Simulation summary

- InGaZnO4 (amorphous, low density, 5.53 g/cm³), Ga atom (neighbours O at 1.79, 1.85, 1.86 and 1.88 Å; nearest metal Ga at 2.99 Å; 2.33 Å from the defect) at interstitial H (charge +1; as a hydroxyl; nearest metals Ga at 2.3 Å, Zn at 2.6 Å, Zn at 2.7 Å, Ga at 2.9 Å and In at 3.1 Å): LAK ΔSCF on r2SCAN geometries (remark: not checked against measurements; a learned potential made the glass; without the cell's charged background, about 0.2 eV higher per unit of positive charge) Ga 2p XPS binding energy shift vs. the mean over Ga atoms in the defect-free film 0.60 eV
- β-gallia [C2/m], Mo_Ga defect, charge +3, on the Ga site with 4 O at 1.84 to 1.87 Å, atom: Ga with 6 O at 1.88 to 2.34 Å, 3.6 Å from the defect: PBEsol ΔSCF on r2SCAN geometries (remark: such values missed their lab check, which had only other elements) Ga 2p core-level shift relative to the same site in the perfect crystal 1.08 eV, ΔE_B(Ga 2p) relative to the perfect-crystal Ga site average 1.01 eV